Simulation summary

Calculations on the reaction H2O* → OH* + H* on Mo(321) precovered with 7.2 Cl per nm² (1.11 nm² cell) with rev-vdW-DF2 yield a O-H distance in the transition state (breaking bond) of 1.28 Å, a magnitude of the transition state's imaginary frequency (rigid slab) of 1405 cm-1, a net Bader charge on the adsorbate in the transition state of -0.37 e and a zero-point correction to the forward barrier of -0.18 eV.